crystal	symmetry	case	theory	remark	result
amorphous In-Ga-Zn oxide (In:Ga:Zn = 10:1:1)	-	O atom (bonded to 3 In and 1 Ga; 3.37 Å from the defect) at an O vacancy holding one H (charge -1; as H on metal; the missing O was bonded to 3 In and 1 Zn; nearest metals In at 1.7 Å, In at 2.0 Å, In at 2.3 Å, In at 3.5 Å and In at 3.9 Å)	r2SCAN	not checked against measurements; a learned potential made the glass; it may ionize in a larger cell; metals trap two of the electrons, and in HSE06 such forms are almost never as stable as charge +1; without the cell's charged background, about 0.2 eV higher per unit of positive charge; with the core hole its sign may differ	initial-state O 1s core-level binding energy shift relative to the O average in the defect-free film 0.34 eV; initial-state contribution to the O 1s binding energy shift, referenced to the same atom with no defect present 0.03 eV
an SnS-type monolayer of GeS	-	at -4% biaxial strain, relaxed from a polar start	PBEsol	not checked against measurements	lattice parameter (armchair) 3.870 Å; zigzag lattice constant 3.587 Å; thickness between the outermost atomic planes 2.42 Å; in-plane polar displacement of the cations along the armchair (AC) direction 0.230 Å; 2D electric polarization in the plane of the sheet 327 pC/m; metal-ion effective charge averaged over its polar off-centering 6.2 e
Al (aluminum)	Fm-3m, no. 225	substitutional Mn on the Al site at the maximum of the generalized stacking fault energy (GSFE) curve for 1/6[11-2] slip on the (111) plane	r2SCAN	not checked against measurements	ΔE_seg (site adjacent to the fault plane, nearest position, negative = segregation favored) 0.051 eV; ΔE_seg (most favorable site near the fault, negative = segregation favored) 0.001 eV; change in fault energy per 1% of sites, estimated for a dilute random solid solution 3.4 mJ/m²
initially clean Ge(100)-p(2×2) with buckled dimers after adsorption of 3.1 O atoms per nm²	-	reaction 1/2 O2(g) → O(surface), 1.28 nm² cell	r2SCAN+rVV10	this method missed its lab check on metals; a rebuilt layer, which a real surface needn't reach	coverage-averaged reaction energy, 0 → this coverage -2.64 eV; mean energy change of the reaction on going from 1.6 nm⁻² to this coverage -2.69 eV
polar orthorhombic (Pca21) HfO2 with Sn on 12.5% of the cation sites	-	stress-free, one quasi-random Hf28Sn4O64 cell, single domain, axis 1 the long one and 3 along the polarization as counted from fluorite	r2SCAN	not checked against measurements	second-order elastic constant C44 94 GPa; second-order elastic constant C55 76 GPa; second-order elastic constant C66 127 GPa
4H-silicon carbide	P63mc, no. 186	B substitutional on C, 4H polytype, charge 0, spin 1/2, on the quasi-cubic site of C, about C1 symmetry, nucleus: Si with 3 C at 1.87 to 1.91 Å and 1 B at 1.97 Å, 1.97 Å from the atom with the most spin	HSE06	the isotropic part lacks core polarization	smallest-magnitude principal value of the ²⁹Si hyperfine tensor 0.85 MHz; intermediate-magnitude principal value of the ²⁹Si hyperfine tensor 2.95 MHz; ²⁹Si HF tensor principal value Aii (largest in magnitude) -45.4 MHz
B4 zinc oxide	-	O vacancy adjacent to a Cu substitutional on Zn, in its lowest form at each charge	HSEsol	not checked against measurements	lowest principal value of the defect elastic dipole, q = +2, Fermi energy at the valence-band maximum (expansion positive) 8.4 eV; intermediate principal value of the elastic dipole tensor (positive = expansive) for charge state +2, Fermi level at the VBM 14.1 eV; highest elastic dipole principal value for the defect with charge +2, Fermi level at the top of the valence band (expansion positive) 15.9 eV
tin-doped tetragonal-phase ZrO2 (P42/nmc), doping level 12.5% of cation sites	-	stress-free, one quasi-random Zr28Sn4O64 cell	r2SCAN+rVV10	-	volume/cation 33.97 Å3
pristine Cu(111)	-	reaction Hf(NEtMe)4 → Hf(NEtMe)3* + NEtMe* (Hf(NEtMe)4 = tetrakis(ethylmethylamido)hafnium) at a full inhibitor layer of 3-hexyne (bound by hexyne → C6H9* + ½ H2; 2.7 per nm²), 1.48 nm² cell	rev-vdW-DF2//r2SCAN+rVV10	not checked against measurements; an unconfirmed saddle	saddle-point energy relative to the isolated reactants 2.17 eV; activation barrier from the adsorbed state 2.84 eV; ΔETS, inhibited minus uninhibited surface, each at its best site 3.03 eV
gas-phase reaction W(C6H6)(CO)3 → W(C6H6)(CO)2 + CO	-	-	r2SCAN-D4//PBE0-D3(BJ)	this method missed its lab check; a ground state's spin is unsure	bond dissociation enthalpy (BDE) at 298 K 277.6 kJ/mol
reaction TiCl* + H* → Ti* + HCl* on Si-terminated C54-TiSi2(111)	-	-	optB88-vdW//rev-vdW-DF2	the same calculation in rev-vdW-DF2 missed its lab check	activation barrier from reactants adsorbed at infinite separation 2.29 eV
amorphous In-Ga-Zn oxide (In:Ga:Zn = 1:3:6)	-	O atom (bonded to 2 In, 1 Ga and 1 Zn at 1.95 to 2.24 Å), defect-free, quenched sample 4	r2SCAN	such values missed their lab check; a learned potential made the glass	¹⁷O QCC (C_Q) 2.34 MHz; quadrupolar asymmetry parameter ηQ 0.68
tetragonal barium titanate	-	Cl in an interstitial position	DD-RSH-CAM	the perfect host is probably unstable at 0 K; a lower state may be missing; the guest may have taken a host atom's site; this method missed its lab check	maximum stable charge state 1 e; lower limit of the stable charge states -1 e
gaseous Se(SiH3)Cl	-	name: chloro(silyl)selenium	B2GP-PLYP-D3(BJ)//ωB97X-D3(BJ)	not checked against measurements	vertical IE 9.16 eV; adiabatic ionization energy 8.90 eV; vertical electron affinity 0.52 eV; adiabatic electron affinity EA_ad 1.93 eV; negative-ion vertical detachment energy 3.38 eV
InGaZnO4 in the amorphous phase	-	In atom (with a share of the trapped electrons; neighbours O at 2.11, 2.13, 2.27 and 2.56 Å; nearest metal In at 2.94 Å; 3.6 Å from the defect) at interstitial H (charge -1; as a hydroxyl; nearest metals Zn at 2.2 Å, Ga at 2.2 Å, Ga at 2.6 Å, Zn at 2.8 Å and In at 3.1 Å)	LAK ΔSCF on r2SCAN geometries	not checked against measurements; a learned potential made the glass; metals trap two of the electrons, and in HSE06 such forms are almost never as stable as charge +1; includes a lasting rearrangement of the glass; without the cell's charged background, about 0.2 eV higher per unit of positive charge	In 3d chemical shift in binding energy, referenced to the average of all In sites in the defect-free film -0.30 eV
SiO2/Si0.75Ge0.25(001) strained to Si	-	Si atom (bonded to 3 O at 1.58 to 1.59 Å and 1 F at 1.67 Å; bonded to the added F; 3.5 Å into the amorphous SiO2 from the interface) at an O vacancy with added F (charge +1; 1.8 Å into the amorphous SiO2 from the interface) in a stack	r2SCAN ΔSCF on HSE06 geometries	atoms' shifts narrowly missed their lab check; one small model of the interface; the alloy is an ordered stand-in; the frozen core made Si's shifts 12% too large in test molecules	EB(Si 2p, with defect) − EB(Si 2p, same atom without defect) 1.59 eV
amorphous InGaZnO_x (In/Ga/Zn molar ratio 1/2/1)	-	O vacancy holding one H (charge 0; as H on metal; the missing O was bonded to 3 In and 1 Ga; nearest metals Ga at 2.2 Å, In at 2.4 Å, In at 2.5 Å, In at 2.6 Å and Zn at 3.1 Å)	HSE06 on r2SCAN geometries	not checked against measurements; a learned potential made the glass; it may ionize in a larger cell; this form is never the stable one in HSE06	overall ESR hyperfine broadening from In, Ga and H nuclei (standard deviation σ) 779.9 mT; root-mean-square width of the entire electron spin resonance spectrum arising from indium, gallium and hydrogen hyperfine interactions (neglecting the nucleus that broadens it most) 28.8 mT; normalized participation ratio of the spin density (~170-atom cell) 0.027
polar Pca2₁ phase of Hf0.5Zr0.5O2 with 6.25 cat.% Ga and compensating vacancies on 1.56% of O sites	-	(111) film at +1% biaxial strain, one quasi-random Hf15Zr15Ga2O63 cell, uniform polarization reversal through the tetragonal structure	r2SCAN	not checked against measurements; the tetragonal structure is distorted	polarisation switching barrier 39.0 meV per formula unit; ΔE between final and initial polarization states, E_final − E_initial, with dopants kept on their original sites 33.1 meV per formula unit; Ps along c (ΔP/2) 40.0 μC/cm²
Mo at the coincidence interface of Ru(0001) with two sheets of graphene	-	one solute atom per 0.82 nm², matched at 13:16 surface cells, rotated by 13.9°, graphene strained by -1% and -1%	RPBE+D4	the same calculation in r2SCAN missed its lab check; an idealized interface, with no sites tried inside the graphene	Rice-Wang cohesion enhancement per segregant atom on the graphene fracture face (negative values indicate embrittlement) 7.25 eV
*CH2CH + *O → *CH2C + *OH on Ir(211)	-	-	harmonic transition-state theory on r2SCAN+rVV10//rev-vdW-DF2	the same calculation in rev-vdW-DF2 missed its lab check on barriers	base-10 logarithm of the per-site forward rate constant in s⁻¹ at 200 °C and unit coverages -4.4; base-10 logarithm of the per-site forward rate constant in s⁻¹ at 300 °C and unit coverages -1.4; base-10 logarithm of the per-site forward rate constant in s⁻¹ at 400 °C and unit coverages 0.7; log₁₀(k_−1/s⁻¹), reverse step, per site with θ = 1 for each reacting adsorbate, T = 300 °C -0.9
amorphous hydrogenated silicon carbide (a-SiC:H) containing 42 at.% hydrogen (Si40C44H60 model)	-	reaction Si-C + H2 → Si-H + H-C of one molecule with one Si-C bond, at one 1.97 Å bond picked for a low transition state, with the attacked Si bonded to 3 C and 1 Si, and the leaving C to 2 H and 2 Si at angles of 103°, 110° and 130° to the bond, in the product	r2SCAN+rVV10	the glass is a bond-switching model	r(Si_attacked–C_leaving) 3.06 Å; d(Si–H) between the attacked atom and the attacking atom from the molecule 1.47 Å; H(attacking)–H(transferred) distance 2.37 Å; distance of the transferred hydrogen atom from the leaving carbon atom 1.09 Å
the aqueous cleavage of the Si-N bond of Si(SiH3)(NH2)2-NHSiH3 (a cluster model of silicon-rich nitride) by OH⁻	-	3 further explicit waters, etchant at 1 mol/L, associative path	PBE0-D3(BJ)/SMD//B3LYP-D4	this method missed its lab check	Gibbs free energy of association of the separated reactants into the reactant complex at 25 °C 29.1 kJ/mol; relative Gibbs energy of TS1 (Si-O formation, 25 °C, separated reactants taken as zero) 53.2 kJ/mol; ΔG(INT) vs. separated reactants (adduct, 25 °C) 24.7 kJ/mol; Gibbs energy of the Si–N cleavage/H-transfer transition state TS2 at 25 °C relative to the reactants at infinite separation 48.5 kJ/mol; free energy of the product complex with respect to the isolated reactants at 25 °C -23.4 kJ/mol
the gas-phase dissociative ionization e⁻ + AlH(NH3) → Al(NH3) + H⁺ + 2 e⁻	-	-	CCSD(T)//ωB97X-D3(BJ)	not checked against measurements; a structure keeps a stray imaginary mode	thermochemical onset at 0 K 16.69 eV
reaction 2 Ni(acac)2(g) + SiHCl3(g) + 15 H2(g) → Ni2Si(s) + 10 C2H4(g) + 3 HCl(g) + 8 H2O(g)	-	acac: acetylacetonate	RPBE//rev-vdW-DF2	this method missed its lab check, putting depositions too far uphill	ΔE_elec of reaction -0.86 eV; Gibbs reaction energy at 200 °C, all gases at 1 bar each -3.37 eV; Gibbs reaction energy at 300 °C, all gases at 1 bar each -4.24 eV; Gibbs reaction energy at 400 °C, all gases at 1 bar each -5.04 eV